Simulation summary

With HSE, we obtain for IrMgZn2(100) surface [#139] (5.7 Å film) (remark: doubtful) a N(E) within ~0.2 eV of E_F of 0.345 states/eV per atom.